r2SCAN ΔSCF on r2SCAN+rVV10 geometries run on bare (-111) surface of monoclinic HfO2, surface Hf atom (bonded to 5 O, and to F of the adsorbate; 1.2 Å below the adsorbate-free surface's top heavy atom) beside reacted ClF3 (split into ClF (on O) and 2 × F (on Hf)), coverage 0.76 per nm² (remark: its lab check passed, but had no case like this; other products may be lower; less sure for a transition metal in a compound) finished: ΔBE(Hf 4f7/2) vs. the substrate peak = 0.36 eV, Hf 4f7/2 XPS shift due to initial-state effects, measured from the substrate's own peak = 0.17 eV, final-state contribution to the Hf 4f7/2 core-level shift relative to the substrate peak = 0.19 eV
r2SCAN ΔSCF on r2SCAN+rVV10 geometries run on α-cristobalite SiO2(101) with 4.9 single silanols per nm², Hf atom (in C6H20HfN3O3Zr; bonded to 3 O, and to 2 O of the surface) of the adsorbed product of the step Hf-O-H* + Zr(NMe2)4 → Hf-O-Zr(NMe2)3* + HNMe2 (earlier: HfCl4 binds at O-H and loses Cl as HCl, then H2O replaces the grafted group's Cl with OH, releasing HCl (three times)), coverage 0.61 per nm² (remark: not checked against measurements; the product may have lower forms; less sure, as electrons probably drifted into a level that the hole pulls down; less sure for a transition metal in a compound) finished: Hf 4f7/2 XPS peak shift in binding energy, referenced to Hf with 4 bonded Cl neighbours in HfCl4 vapour = -1.84 eV, screening term in ΔEB(Hf 4f7/2) relative to Hf bound to 4 Cl in HfCl4(g) = -0.42 eV